Computed values

crystal & space group & system & method & surface energy [J m⁻²] \\
\hline
tetragonal Y$_{2}$Rh$_{2}$Au & P4/mbm & (100) surface, slab thickness = 10.7 Å & PBEsol & 1.63 \\
triclinic VO$_{2}$ & P$\bar{1}$ & (010) surface, slab thickness = 5.0 Å & PBEsol & 0.51 \\